[AM05] Zn2SnTe4 (P-42m): formation energy = -0.2 eV/atom
[LDA] InSiS3 (P-31m): formation energy = -0.7 eV/atom